Simulation summary

G0W0@r2SCAN run on CrSbO4 in Cmmm, start: r²SCAN finished: r2SCAN+G0W0 band gap = 2.68 eV, minimum spin-conserving direct band gap (r2SCAN+G0W0) = 2.79 eV, energy separation between spin-up and spin-down conduction band edges from one-shot GW on r2SCAN = 0.00 eV, VBM spin splitting from G0W0 with an r2SCAN starting point = 0.00 eV